SnSi4C5 [Cm]
functional: DFT-PBE
average distance between C and its 4 nearest neighbours: 1.960 angstrom

Ag [R-3m], (11-20) surface, 7.1 Å film
functional: DFT (LDA)
remark: doubtful: it includes the strain energy of another functional's geometry
specific surface energy: 1.50 J/m^2
measured: Ag (Fm-3m): mean surface energy 1.14 J/m²

ordered NiGe0.5Si0.5(010) surface [P21/m], 5.1 Å slab
functional: DFT (LDA)
remark: doubtful: it includes the strain energy of another functional's geometry
specific surface energy: 2.13 J/m^2

WReSe4 [Cm], 2D sheet, 3-layer slab
functional: PBE+D3(BJ)
average nearest-neighbor distance: 2.515 angstrom
vertical distance between the top and bottom atoms: 16.47 angstrom
average interlayer spacing: 6.434 angstrom